{"formula": "otherwise H-covered Si(110)", "case": "reaction AlCl3(g) → AlCl2* + Cl* (dissociative adsorption) at two bonded surface atoms (bare Si and bare Si), 1.25 nm² cell", "xc": "transition-state theory on r2SCAN+rVV10", "remark": "this method missed its lab check on barriers; a higher saddle may lie on the way; the saddle covers only a later part of the step", "log10 of the rate coefficient in s⁻¹ for crossing the barrier from the path's starting point at 1000 °C": 12.5}
{"formula": "α-cristobalite SiO2(101) surface with 4.9 single silanol groups/nm²", "case": "reaction O-H* + SiH2(NHtBu)2 → O-SiH(NHtBu)2* + H2 (first ligand exchange), simulation box cross-sectional area: 1.63 nm2", "xc": "transition-state theory on HSE06-D3(BJ)//r2SCAN+rVV10", "remark": "r2SCAN+rVV10 missed its lab check on barriers", "base-10 logarithm of the forward reaction rate constant (s⁻¹) from the adsorbed complex at 100 °C": -7.2, "base-10 logarithm of the forward reaction rate constant (s⁻¹) from the adsorbed complex at 200 °C": -3.0, "base-10 logarithm of the forward reaction rate constant (s⁻¹) from the adsorbed complex at 300 °C": -0.2, "base-10 logarithm of the forward reaction rate constant (s⁻¹) from the adsorbed complex at 400 °C": 1.7}